Calculations on K5USe5 [C2/m, #12] with r²SCAN+rVV10 yield a formation energy of -1.4 eV per atom.
Calculations on Ge7Si25 [P1, #1] with DFT-r2SCAN yield a formation energy of 0.0 eV per atom.
With DFT-r2SCAN, we obtain for Ir3PtGa4 [P4/mmm, #123] a formation energy of -0.5 eV per atom.
Calculations on CsScGeBr6 [P312, #149] with r²SCAN+rVV10 yield a formation energy of -1.5 eV per atom.
Calculations on Na2Cu(SO4)2·6H2O [P21/c, #14] with DFT-r2SCAN yield a formation energy of -1.3 eV per atom.
Calculations on ZrMn3 [R-3m, #166] with DFT-r2SCAN yield a formation energy of -0.1 eV per atom.
Calculations on CaNi2PaO6 [P21] with r²SCAN+U yield a formation energy of -2.4 eV per atom.
Calculations on RhPt2Sn4 [C2/m, #12] with DFT-r2SCAN yield a formation energy of -0.5 eV per atom.